PBEsol gives rutile TiO2 with 2 Y for Ti and 1 O vacancy in 8 formula units (lowest arrangement found, (101) film clamped to the lattice of IrO2, space group P1, the ideal rutile cell's axes) (remark: the same calculation in PBEsol on the r2SCAN+rVV10 structure missed its lab check; the rutile cell is partly reconstructed) a high-frequency dielectric constant along a of 5.67, an ε^∞_bb of 5.59 and a high-frequency dielectric constant along c of 6.02.
DD-PBE0 + transition-state theory with r²SCAN prefactors gives oxygen vacancy in amorphous In–Ga–Zn–O (In:Ga:Zn = 2:3:1) (number of atoms: 174, sample index: 4) (remark: a learned potential made the glass; not checked against measurements; corrected for the glass's own relaxation) an E_a from an Arrhenius fit of the defect diffusivity over 100–400 °C, charge state +2 of 1.22 eV and a base-10 logarithm of the diffusivity prefactor D_0 in cm²/s in the +2 charge state, 100–400 °C of -0.6.
LAK on r²SCAN geometries predicts that a Ga atom (bonded to 4 O; 2.37 Å from the defect) at interstitial H (charge -1; as a hydroxyl; nearest metals Ga at 2.4 Å, In at 2.7 Å, In at 2.8 Å, Zn at 3.0 Å and In at 3.0 Å) in amorphous oxide with a metal composition of In:Ga:Zn = 1:1:2 (remark: such values missed their lab check; a learned potential made the glass; it may ionize in a larger cell; metals trap two of the electrons, and in HSE06 such forms are almost never as stable as charge +1; includes a lasting rearrangement of the glass) has a C_Q (e²qQ/h) of ⁷¹Ga of -17.1 MHz.
r2SCAN gives Ti substituting for Co at the coincidence interface of Si-terminated CoSi2(111) with Ta-terminated WC-type TaN(0001) (A = 0.86 nm² per solute, coincidence lattice of 7:12 surface meshes, azimuthal rotation 10.9°, TaN strained by -2.2% and -2.2%) (remark: not checked against measurements; an idealized interface, with no sites tried inside the TaN; the conductor would break within itself first) a bulk-to-surface segregation energy (substitutional in CoSi2 to the TaN fracture face, negative when the surface is preferred) of 0.13 eV.
scalar-relativistic MP2 predicts that an isolated pair of neutral Ga and Ir atoms (lowest electronic state found, spin-unrestricted) (remark: unlike r2SCAN's) has a number of spin-up minus spin-down electrons with the atoms 1.6 Å apart of 0.00 and a number of spin-up minus spin-down electrons with the atoms 1.8 Å apart of 0.00.
HSE06//r²SCAN+rVV10 gives the removal of one surface atom as YCl3(g) on initially bare bixbyite Y2O3(111) surface at an adsorbed HCl coverage of 4.6 nm⁻² (1.94 nm² surface cell) (remark: not checked against measurements; a rebuilt layer, which a real surface needn't reach; an upper bound) a minimum removal energy over the sites sampled, any ligands coming from the surface of 5.42 eV.
HISS predicts that Pd at the Si position in β-silicon nitride (spin state with total moment 1 μB for defect charge +1 and 2 μB for defect charge 0) (remark: the spin is unsure) has a configuration coordinate displacement ΔQ for the +1/0 transition of 1.48 amu^½ Å and a maximum atomic displacement between charge states +1 and 0 of 0.15 Å.
RPBE//r²SCAN+rVV10 predicts that the etch step *MoOF + *F → MoOF2(g) (the Mo is an adatom, and takes F from the terrace) on Mo(110) with 0.9 F per nm² on its terrace (1.12 nm² cell) (remark: not checked against measurements) has a reaction energy with the products still adsorbed of 0.31 eV.
DD-RSH-CAM gives interstitial Fe in ZrO2 (zirconia) (P42/nmc) (remark: a lower state may be missing; this method missed its lab check on levels) a 300 K emission peak width (FWHM) for capture of a VBM hole by the +2 charge state of 0.72 eV.
HSE06 on r²SCAN geometries predicts that an O atom (bonded to 1 In and 2 Zn; 3.73 Å from the defect) at interstitial H (charge -1; as a hydroxyl; nearest metals Zn at 2.4 Å, Zn at 2.5 Å, In at 2.6 Å, In at 2.6 Å and In at 2.8 Å) in amorphous oxide of In and Zn in the atomic ratio 1:2 (remark: such values missed their lab check; a learned potential made the glass; it may ionize in a larger cell; metals trap two of the electrons, and in HSE06 such forms are almost never as stable as charge +1; includes a lasting rearrangement of the glass) has a C_Q (e²qQ/h) of ¹⁷O of 4.03 MHz.
DD-PBE0 on HSE06 geometries predicts that a Cl–vacancy defect pair (Cl_{C}–V_{C}) in 4H-silicon carbide (4H polytype, charge +2, spin 1/2, on the quasi-cubic site of C and the quasi-cubic site of C, about C1 symmetry, nucleus: C with 4 Si at 1.87 to 1.89 Å, 1.87 Å from the atom with the most spin, mean of 2 alike) has a ¹³C Fermi contact term a of 25.5 MHz, a ¹³C anisotropic hyperfine parameter b (A∥ = a + 2b) of 5.13 MHz and a Voronoi atomic spin population ρ of 0.053 electrons.
LAK on r²SCAN geometries predicts that an O atom (neighbours Zn at 1.96 Å (which has 4 O), In at 2.03 Å (5 O), In at 2.13 Å (5 O); 2.53 Å from the defect) at an O vacancy (charge +2; the missing O was bonded to 4 In; nearest metals In at 2.1 Å, In at 2.3 Å, In at 2.6 Å, In at 2.7 Å and Zn at 3.0 Å) in amorphous In-Zn oxide (In:Zn = 1:1) (remark: such values missed their lab check; a learned potential made the glass; includes a lasting rearrangement of the glass) has a C_Q (e²qQ/h) of ¹⁷O of 4.91 MHz and an electric field gradient asymmetry parameter of 0.09.
LDA gives rutile TiO2 with 2 Al_Ti and 1 V_O per 8-f.u. cell (most energetically favorable configuration examined, (110) film with -2% biaxial misfit strain, symmetry Cm, ideal rutile parent-cell axes a ≤ b, constant-strain monodomain response at 0 K) (remark: the same calculation in r2SCAN+rVV10 missed its lab check; r2SCAN+rVV10 missed a lab check of how strain shifts anatase's soft mode; undoped rutile TiO2 comes out much too soft) a P_ind normal to the film (E = 1 MV/cm, softer sense) of 2.20 μC cm⁻² and a capacitive energy density at 1 MV/cm (E ⊥ film plane, softer bias direction) of 1.11 J/cm³.
DLPNO-CCSD(T)/CBS//B3LYP-D4 plus ωB97M-V/SMD solvation gives the aqueous cleavage of the Si-Si bond of Si(BH3⁻)(SiH3)(OH)-SiH3 (a cluster model of silicon with boron) by OH⁻ (3 additional explicit water molecules, 1 M etchant, associative mechanism) (remark: this method missed its lab check; in ωB97M-V/SMD it lies below a neighboring minimum, so is no barrier from that side; continuum solvation is poor at so high a charge) a ΔG(TS2, Si–Si cleavage) vs. separated reactants at 25 °C of 69.0 kJ/mol.
LDA gives orthorhombic Pca2_1 ZrO2 doped with Ge on 6.25% of the cation sites, with uncompensated vacancies on 1.56% of the O sites (no applied stress, one SQS realization with cell contents Zr30Ge2O63) (remark: not checked against measurements) a bulk modulus (Voigt–Reuss–Hill average) of 206 GPa and a VRH shear modulus of 97 GPa.
HSE06 (relaxed in HSE06) predicts that oxygen vacancy in amorphous In–Ga–Zn–O (In:Ga:Zn = 4:1:1) (realization no. 7 of the 174-atom cell, electron chemical potential at the CBM, atomic reference ½O2) (remark: a learned potential made the glass; not checked against measurements; corrected for the glass's own relaxation) has a formation energy at the most stable site in charge state 0 of 2.45 eV.
LAK on r²SCAN geometries gives an O atom (bonded to 1 In and 2 Ga; 2.60 Å from the defect) at interstitial H (charge -1; as H on metal; nearest metals Zn at 1.6 Å, Zn at 1.7 Å, Ga at 2.3 Å, Zn at 2.8 Å and In at 3.1 Å) in amorphous oxide with a metal composition of In:Ga:Zn = 1:3:6 (remark: such values missed their lab check; a learned potential made the glass; usually not the lowest form at this charge) a C_Q (e²qQ/h) of ¹⁷O of 5.02 MHz.
optB88-vdW//rev-vdW-DF2 gives Ti7O13 (P-1) (remark: not checked against measurements; has imaginary modes; open d shells are described poorly without a U; a lower electronic state may exist) a Gibbs energy of formation, harmonic approximation, 200 °C, O2 pressure 1 bar, from solid Ti of -2.984 eV per atom, a Gibbs energy of formation, harmonic approximation, 300 °C, O2 pressure 1 bar, from solid Ti of -2.924 eV per atom and a Gibbs energy of formation, harmonic approximation, 400 °C, O2 pressure 1 bar, from solid Ti of -2.865 eV per atom.
a collision-limit estimate on CCSD(T)//PBE0-D3(BJ) predicts that the gas-phase reaction AuCl(PEt3) → AuCl + PEt3 (remark: not checked against measurements) has an upper-limit estimate of log10(k_∞ / s⁻¹) at T = 200 °C of -15.3, an upper-limit estimate of log10(k_∞ / s⁻¹) at T = 300 °C of -9.4 and an upper-limit estimate of log10(k_∞ / s⁻¹) at T = 400 °C of -5.2.
RPBE + a Boltzmann size-effect model gives Sc3MgRu2 (P4/mmm) (no grain boundaries, completely diffuse surface scattering, orientation average) (remark: not checked against measurements; its bulk resistivity comes from a calculation that missed its lab check) a resistivity at 295 K for a film thickness of 5 nm of 26.2 uOhm cm, a resistivity at 295 K for a film thickness of 10 nm of 19.5 uOhm cm, a resistivity at 295 K for a film thickness of 20 nm of 16.0 uOhm cm and a resistivity at 295 K for a film thickness of 50 nm of 14.0 uOhm cm.
rev-vdW-DF2//r²SCAN+rVV10 predicts that the reaction WCl5 → WCl4* + Cl* on clean W(110) (1.13 nm² supercell) (remark: not checked against measurements) has a ΔE, separated reactants → adsorbed products of -5.73 eV.
HSE06 + Boltzmann transport with a constant mean free path gives Zr3Al2 (P42/mnm) (r2SCAN-relaxed structure) (remark: not checked against measurements) a transverse orbital magnetoresistance Δρ/ρ at Bλ = 100 T nm (averaged over three axes) of 3.4 %, a transverse orbital magnetoresistance Δρ/ρ at Bλ = 1000 T nm (averaged over three axes) of 58 %, an orbital contribution to the longitudinal magnetoresistance at Bλ = 100 T nm, averaged over x, y and z of 1.7 % and an orbital contribution to the longitudinal magnetoresistance at Bλ = 1000 T nm, averaged over x, y and z of 21 %.
r²SCAN + one-dimensional multiphonon theory with HSE06 coupling predicts that Os on Ga's site in InGaZnO4 (P2/m) (with its cations ordered, net spin 1 μB at charge +2 and 0 μB at charge +1) (remark: the spin is unsure; such values missed their lab check badly, and real capture can be far faster) has a σ_p(T = 300 K) for direct multiphonon capture of a hole at a defect of charge +1 of 1.4e-20 cm².
RPA@PBEsol//r²SCAN+rVV10 gives the reaction O(surface) + 2 HBr(g) → 2 Br(surface) + H2O(g) on initially bare (110) surface of rutile TiO2 after exchanging 5.2 oxygen atoms per square nanometer for 2 bromine atoms apiece (1.15 nm² surface cell) (remark: not checked against measurements; a rebuilt layer, which a real surface needn't reach; sensitive to the slab's thickness) a ΔE_r averaged over coverage from 0 to this value of -0.36 eV.
RPBE//rev-vdW-DF2 predicts that the surface reaction SiH2OC(CH3)(CHC(CH3)(O))(ads) → acac(ads) + SiH2(ads) on NiSi2(111) with Si termination (acac: acetylacetonate) (remark: not checked against measurements) has an energy of reaction with all species adsorbed separately of 0.31 eV.
r²SCAN+rVV10 predicts that one Sc atom on free-standing monolayer 1T-ZrS2 with one S vacancy in the upper face (remark: not checked against measurements; may not be converged) has a cross-layer diffusion barrier from the global-minimum site of 2.16 eV.
r2SCAN gives substitutional tin (Sn_Ga) with additional hydrogen near the a-Al2O3/a-InGa3Zn2O8 heterointerface (at a depth of 6.3 Å in amorphous InGa3Zn2O8 from interface 1) (remark: one site in one model; one charge is only metastable; the glass itself may hold the carrier; includes a wider rearrangement of the stack; its depth differs with its charge; the same calculation in HSE06 missed its lab check) a +2/0 trap level above the valence band edge of amorphous InGa3Zn2O8 of 2.51 eV.
HSE06 predicts that a C–F defect pair (C_{O}–F_{O}) in ordered Hf0.5Zr0.5O2 (Pc) (alloy with ordered site occupancies, energetically preferred defect structure taken separately for each charge) (remark: the supercell may bias an open shell's anisotropy; not checked against measurements) has a (-1/-2) charge transition level above the VBM at -1.5% hydrostatic volume change of 5.600 eV, a (-1/-2) charge transition level above the VBM at +1.5% hydrostatic volume change of 5.476 eV, a (-1/-2) charge transition level above the VBM at -2% biaxial strain in the (001) plane of 5.570 eV, a (-1/-2) charge transition level above the VBM at +2% biaxial strain in the (001) plane of 5.494 eV, an ε(-1/-2) − E_VBM under [100] uniaxial stress at -1% strain of 5.513 eV and an ε(-1/-2) − E_VBM under [100] uniaxial stress at +1% strain of 5.556 eV.
harmonic transition-state theory on RPBE//rev-vdW-DF2 predicts that SiH2Br(ads) → SiH2(ads) + Br(ads) on Si-terminated tetragonal MoSi2(112) has a log10(k_1/s⁻¹), forward step, T = 200 °C of 6.7, a log10(k_1/s⁻¹), forward step, T = 300 °C of 7.7, a log10(k_1/s⁻¹), forward step, T = 400 °C of 8.4 and a log10 k_b (s⁻¹ per site, unit coverages) at 300 °C of 4.4.
HSE06 on r²SCAN+rVV10 geometries gives La,Ce-codoped t-Hf0.5Zr0.5O2 (P42/nmc) with 12.5% La and 6.25% Ce on the cation sublattice and 3.12% of O sites vacant for charge compensation (no applied stress, one SQS realization with cell contents Hf13Zr13La4Ce2O62) (remark: the same calculation in r2SCAN+rVV10 missed its lab check; the polar phase is strongly distorted; the tetragonal cell is distorted, and is tetragonal only on average) a total energy relative to the ferroelectric orthorhombic phase (Pca21) of -7.4 meV per formula unit.
PBEsol + Landauer transport gives the W2N (fcc metal with ordered N in half of its octahedral holes)(001) / fcc Cu(111) junction (listed from the bottom up, matched at 3:10 surface cells, strained by up to 1.1%, each crystal's close-packed rows turned from the last one's by 14°) (remark: the same calculation in r2SCAN missed its lab check on sharp joins of pure metals; an idealized interface; may not be converged) an areal resistance of 2.78 fΩ m², a mean probability of reflection for electrons arriving from the underlying W2N of 66.2 %, a mean electron reflectance for downward incidence from the upper Cu of 77.0 % and an area-normalized Landauer conductance of 0.2574 ×10¹⁵ S/m².
harmonic transition-state theory on optB88-vdW//rev-vdW-DF2 predicts that Al(CH3)2* → Al(CH3)* + CH3* on Al/Rh-terminated RhAl(110) (remark: the same calculation in rev-vdW-DF2 missed its lab check on barriers) has a log10(k_1/s⁻¹), forward step, T = 200 °C of 10.9, a log10(k_1/s⁻¹), forward step, T = 300 °C of 11.2, a log10(k_1/s⁻¹), forward step, T = 400 °C of 11.4 and a log10 k_b (s⁻¹ per site, unit coverages) at 300 °C of 8.8.